Crystal	Symmetry	Functional	Result
Rb2KGdCl6	Fm-3m	r2SCAN+rVV10	highest NQR line (Cl) 1.20 MHz
WUKO6	Imma, #74	r2SCAN+U	energy above hull 60 meV/atom; density 5.95 g/cm³